| formula | space group | functional | result |
|---|---|---|---|
| Cd2I3 | P-3m1 | HSE06 | computed E<sub>gap</sub> 2.5 eV |
| orthorhombic BeCo<sub>3</sub>Si<sub>2</sub> | #19 | r²SCAN | maximum atomic magnetic moment μ<sub>max</sub> 0.92 Bohr magnetons; magnetization 0.34 T; abs((N_↑ − N_↓)/(N_↑ + N_↓)) at E<sub>F</sub> 5 %; lowest energy among non-FM spin configurations, referenced to FM 8.7 meV per magnetic atom |